Calculated properties

r2SCAN predicts that the (110) surface of NbCo2Ga (Fm-3m) (4.2 Å film) has a magnetic moment of 0.48 μB/atom.

r2SCAN+rVV10 predicts that the IrCo2Ga(110) surface (F-43m) (8.2 Å film) has a magnetic moment of 1.04 μB/atom.

PBEsol+SOC gives the (110) surface of TiFeCoSn (F-43m) (4.2 Å film) (remark: doubtful) a magnetic moment of 0.33 μB/atom.

HSE06 gives Nd2Fe2O3Se2 (I4/mmm) a magnetic moment of 1.56 μB/atom.

HSE06 predicts that the YMn2B2(100) surface (I4/mmm) (5.1 Å film) has a magnetic moment of 0.93 μB/atom.

PBEsol gives a (001)-oriented slab of MoCo2 (about 8 Å thick ({0001} on the underlying hexagonal axes), with Ni for the outermost Co) a magnetic moment of 0.08 μB/atom.

HSE06 gives the Cs2IrClBr5(100) surface (I4mm) (11.0 Å film) a magnetic moment of 0.11 μB/atom.

r2SCAN predicts that the GdTlSe2(11-20) surface (R-3m) (6.2 Å film) has a magnetic moment of 1.75 μB/atom.

PBEsol+U predicts that an atomically thin sheet of FeWO4Cl (P4/nmm) (1 layer) (remark: not the ground state) has a magnetic moment of 0.71 μB/atom.

r2SCAN predicts that the Fe3Co3Ni(11-20) surface (R3m) (3.7 Å film) has a magnetic moment of 2.22 μB/atom.

rSCAN gives ordered Hf0.5Ti0.5VO4 (Pm) a magnetic moment of 0.17 μB/atom.

r2SCAN gives the (010) surface of TaMn2Co3 (Cmmm) (18.5 Å film) a magnetic moment of 1.70 μB/atom.

mBEEF predicts that Nb8Mn5Fe3 (Pm-3m) has a magnetic moment of 0.23 μB/atom.

PBEsol predicts that TiCo8 (C2/m) has a magnetic moment of 1.16 μB/atom.

MGGAC gives a sheet of Ag2CrBr6 (R-3) (2 layers) a magnetic moment of 0.22 μB/atom.

HSE12 predicts that SmRhO3 (Pnma) has a magnetic moment of 1.00 μB/atom.

r2SCAN predicts that the NaMgCuF6(11-20) surface (P312) (7.7 Å film) (remark: doubtful: the run may have ended in a false, metastable or unconverged electronic or spin state) has a magnetic moment of 0.07 μB/atom.

HSE06 gives the (110) surface of Gd3CuO6 (P-1) (8.8 Å film) a magnetic moment of 2.10 μB/atom.

PBEsol gives the PdNi3(010) surface (C2/m) (6.4 Å film) a magnetic moment of 0.62 μB/atom.

r2SCAN gives the Nb2Co3Zn2(10-11) surface (R-3m) (10.7 Å film) a magnetic moment of 0.21 μB/atom.

BLYP gives the (010) surface of Sc2MnFeCGe2 (Cm) (5.5 Å film) a magnetic moment of 0.37 μB/atom.

r2SCAN gives ordered MnAl1.5Ga1.5 (C222) a magnetic moment of 0.71 μB/atom.

r2SCAN+rVV10 predicts that the CoNiGe(10-10) surface (P-62m) (22.8 Å film) has a magnetic moment of 0.41 μB/atom.

HSE06 predicts that the MnFe2Ni2(0001) surface (R-3m) (4.0 Å film) (remark: doubtful: the cells may be in different spin or electronic states, so their differences needn't come from the stated change) has a magnetic moment of 2.54 μB/atom.